Calculations on BiInO₄ in Cmmm, #65 with DFT (r2SCAN) yield a ρ of 8.03 g/cm³, an energy above the lowest-energy combination of other phases of 27 meV per atom, a cohesion energy of 3.97 eV/atom and a total density of states (TDOS) at E_F of 0.01 per eV per atom.
As measured, BaCO3 (Pnma) has a density of 4.29 g/cm³ (witherite, specific gravity). With DFT (r2SCAN), we obtain for witherite (barium carbonate) a ρ of 4.30 g/cm³ and a cohesion energy of 6.09 eV/atom.
With DFT (r2SCAN), we obtain for Sr₃(BO₃)As in P6₃/mmc, #194 a ρ of 4.20 g/cm³, an energy above the lowest-energy combination of other phases of -52 meV per atom and a cohesion energy of 5.46 eV/atom.
With DFT (r2SCAN), we obtain for CaRh₄Ge₆ in I-42m, #121 a ρ of 7.66 g/cm³, an energy above the lowest-energy combination of other phases of 22 meV per atom, a cohesion energy of 4.86 eV/atom and a total density of states (TDOS) at E_F of 0.17 per eV per atom.
With r2SCAN+rVV10, we obtain for CaIn in Pm-3m, #221 a ρ of 4.62 g/cm³, a cohesion energy of 3.01 eV/atom and a total density of states (TDOS) at E_F of 0.42 per eV per atom.
With DFT (r2SCAN), we obtain for TlSr₁₂Cu₁₁Sc₁₂Se₃₆ in Imm2, #44 a ρ of 5.33 g/cm³, an energy above the lowest-energy combination of other phases of 45 meV per atom and a cohesion energy of 4.51 eV/atom.
Calculations on SrMg₅ in P6/mmm, #191 with DFT (r2SCAN) yield a ρ of 2.09 g/cm³, an energy above the lowest-energy combination of other phases of 20 meV per atom, a cohesion energy of 1.78 eV/atom and a total density of states (TDOS) at E_F of 0.52 per eV per atom.
Calculations on Sr₃Ga₂O₆ in P2₁, #4 with DFT (r2SCAN) yield a ρ of 4.66 g/cm³, an energy above the lowest-energy combination of other phases of 48 meV per atom and a cohesion energy of 5.15 eV/atom.
Calculations on Hf₃N in R-3c, #167 with r2SCAN+rVV10 yield a ρ of 13.28 g/cm³, a cohesion energy of 7.28 eV/atom and a total density of states (TDOS) at E_F of 0.652 per eV per atom.
With HSE06+D3, we obtain for Bi10Se3 in R-3m a ρ of 9.68 g/cm³ and an energy above the lowest-energy combination of other phases of 8 meV per atom.
Calculations on V₇Ga in Im-3m, #229 with DFT (r2SCAN) yield a ρ of 6.48 g/cm³, a cohesion energy of 4.56 eV/atom and a total density of states (TDOS) at E_F of 0.944 per eV per atom.
Calculations on Pb2Mn2CrO9 in P-1 with r2SCAN+U yield a ρ of 6.51 g/cm³ and an energy above the lowest-energy combination of other phases of -6 meV per atom.